DFT results

PBEsol predicts that rhombohedral Ta<sub>2</sub>VTi<sub>2</sub>C<sub>5</sub> [R-3m, rhombohedral] ((0001) plane strained biaxially by +1.5%, remaining dimensions unchanged) has an E(ε) − E(0) of 10.20 meV/atom and an avg. in-plane stress (+ = tension) of 10.40 GPa.
rigid-ion Morse (force field) predicts that monoclinic ZrO<sub>2</sub> (uniaxial strain ∥ [010]: +1.5%) has an E(ε) − E(0) of 2.608 meV/atom and a longitudinal stress in uniaxial tension (+) or compression (−) of 4.873 GPa.
PBE predicts that trigonal ordered Ge<sub>0.75</sub>Si<sub>0.25</sub> [P3m1, trigonal] (uniaxial strain ∥ [1-100]: +2.4%) has an E(ε) − E(0) of 4.943 meV/atom and a longitudinal stress in uniaxial tension (+) or compression (−) of 2.939 GPa.
MACE-MPA-0+D3(BJ) (machine-learned potential) gives orthorhombic Sb<sub>2</sub>Se<sub>3</sub> [Pnma, orthorhombic] (uniaxial strain ∥ [010]: -1.5%) an E(ε) − E(0) of 0.794 meV/atom and a longitudinal stress in uniaxial tension (+) or compression (−) of -0.624 GPa.
SevenNet-0 (machine-learned potential) predicts that trigonal Pr<sub>2</sub>O<sub>3</sub> [P-3m1, trigonal] (uniaxial strain ∥ [0001]: +0.5%) has an E(ε) − E(0) of 0.128 meV/atom and a longitudinal stress in uniaxial tension (+) or compression (−) of 0.478 GPa.
PET-MAD-S 1.6 (machine-learned potential) predicts that trigonal ZnSiN<sub>2</sub> [P3m1, trigonal] (+2% strain along the [0001] axis, no transverse cell relaxation) has an E(ε) − E(0) of 5.145 meV/atom and a longitudinal stress in uniaxial tension (+) or compression (−) of 7.603 GPa.
PET-OMat-S (machine-learned potential) gives tetragonal ordered W<sub>0.75</sub>Mo<sub>0.25</sub>O<sub>3</sub> [I4mm, tetragonal] (uniaxial strain ∥ [110]: +1%) an E(ε) − E(0) of 0.957 meV/atom and a longitudinal stress in uniaxial tension (+) or compression (−) of 2.133 GPa.
PET-OMAD-S (machine-learned potential) predicts that trigonal ordered HgS<sub>0.25</sub>Se<sub>0.75</sub> [P3m1, trigonal] (ε<sub>biax</sub> = +2.4% in the (0001) plane) has an E(ε) − E(0) of 8.179 meV/atom and an avg. in-plane stress (+ = tension) of 1.914 GPa.
PBEsol predicts that monoclinic YLa<sub>3</sub>O<sub>6</sub> [Cm, monoclinic] (ε<sub>biax</sub> = +1% in the (001) plane) has an E(ε) − E(0) of 2.076 meV/atom and an avg. in-plane stress (+ = tension) of 2.358 GPa.
PET-MAD-S 1.6 (machine-learned potential) predicts that hexagonal Ta<sub>5</sub>N<sub>6</sub> [P6<sub>3</sub>/mcm, hexagonal] (ε<sub>biax</sub> = -1% in the (0001) plane) has an E(ε) − E(0) of 3.519 meV/atom and an avg. in-plane stress (+ = tension) of -5.177 GPa.
PBEsol predicts that tetragonal AgIn<sub>2</sub>Sr [P4/mmm, tetragonal] (+3% strain along the [100] axis, no transverse cell relaxation) (remark: doubtful) has an E(ε) − E(0) of 4.783 meV/atom.
PBEsol+D3(BJ) gives Ga3AlP2As2 [Amm2] (+2.4% uniaxial strain along [010], other dimensions held) (remark: doubtful: it includes the strain energy of another functional's geometry) an E(ε) − E(0) of 16.67 meV/atom.
PBE gives tetragonal RbCs<sub>2</sub>I<sub>3</sub> [I4/mmm, tetragonal] (+3% strain along the [001] axis, no transverse cell relaxation) an E(ε) − E(0) of 2.830 meV/atom and a longitudinal stress in uniaxial tension (+) or compression (−) of 0.472 GPa.
r2SCAN predicts that a 2D slab of SnZrSe<sub>4</sub> (in-plane strain: -0.75%, biaxial) has an E(ε) − E(0) of 1.277 meV/atom and an average in-plane stress σ<sub>2D</sub> (+ tensile, − compressive) of -0.605 N/m.
PBE gives trigonal Mo<sub>2</sub>AlKO<sub>8</sub> [P-3m1, trigonal] (ε<sub>biax</sub> = +1.2% in the (0001) plane) an E(ε) − E(0) of 2.149 meV/atom and an avg. in-plane stress (+ = tension) of 1.909 GPa.
PET-OMAD-S (machine-learned potential) gives NaYAsBr [R3m] (-1% biaxial strain in the (0001) plane) an E(ε) − E(0) of 1.352 meV/atom and an avg. in-plane stress (+ = tension) of -0.850 GPa.
r2SCAN predicts that Ca2SnO4 [Pbam] (-1.5% uniaxial strain along [001]) has an E(ε) − E(0) of 2.050 meV/atom and a longitudinal stress in uniaxial tension (+) or compression (−) of -3.393 GPa.
PBEsol gives SnWO5 [Pmn21] (-3% biaxial strain in the (010) plane) an E(ε) − E(0) of 34.69 meV/atom and an avg. in-plane stress (+ = tension) of -13.45 GPa.
PET-OMat-S (machine-learned potential) gives CoCu2Al [Immm] (-0.75% biaxial strain in the (001) plane) an E(ε) − E(0) of 1.369 meV/atom and an avg. in-plane stress (+ = tension) of -2.531 GPa.
rigid-ion Morse (force field) gives tetragonal ordered Mg<sub>0.5</sub>Zn<sub>0.5</sub>O [P4mm, tetragonal] (+1.5% strain along the [001] axis, no transverse cell relaxation) an E(ε) − E(0) of 1.869 meV/atom and a longitudinal stress in uniaxial tension (+) or compression (−) of 4.138 GPa.
PBEsol predicts that tetragonal ordered Cs<sub>0.5</sub>K<sub>0.5</sub>YCdN<sub>2</sub> [I-42m, tetragonal] (ε<sub>biax</sub> = +0.8% in the (001) plane) has an E(ε) − E(0) of 1.296 meV/atom and an avg. in-plane stress (+ = tension) of 1.174 GPa.
PET-OMAD-S (machine-learned potential) gives rhombohedral ordered Sr<sub>0.5</sub>Ca<sub>0.5</sub>F<sub>2</sub> [R-3m, rhombohedral] ((0001) plane strained biaxially by +3%, remaining dimensions unchanged) an E(ε) − E(0) of 13.18 meV/atom and an avg. in-plane stress (+ = tension) of 4.493 GPa.
PET-OMAD-S (machine-learned potential) gives tetragonal ordered InP<sub>0.5</sub>As<sub>0.5</sub> [P-4m2, tetragonal] (+4.5% strain along the [001] axis, no transverse cell relaxation) an E(ε) − E(0) of 13.36 meV/atom and a longitudinal stress in uniaxial tension (+) or compression (−) of 3.486 GPa.
r2SCAN predicts that rhombohedral ordered RuGe<sub>0.25</sub>Si<sub>0.75</sub> [R3, rhombohedral] ((0001) plane strained biaxially by -4.5%, remaining dimensions unchanged) has an E(ε) − E(0) of 102.1 meV/atom and an avg. in-plane stress (+ = tension) of -30.34 GPa.